{"compound": "KFeCl3", "space_group": "Pnma, No. 62", "system": "(010) in-plane biaxial strain of +1.5%", "method": "PBEsol", "maximum first-shell K–neighbour separation r_max [Å]": 3.379, "relative change in the (010) interplanar spacing [%]": -0.840}
{"compound": "ordered KTa0.5Nb0.5O3", "space_group": "Pm, No. 6", "system": "(001) in-plane biaxial strain of -1.5%", "method": "PBEsol", "maximum first-shell K–neighbour separation r_max [Å]": 2.916, "relative change in the (001) interplanar spacing [%]": 1.677}